## N occupying the oxygen site in a-InGaZnO4 cooled from the melt at 3 K/ps, mean over sites
HSE06 hybrid DFT results
remark: a learned potential made the glass; not checked against measurements, and a related check on crystals missed; the RPA puts such levels lower in energy
trap depth Ec − Et (+/-): 0.94 eV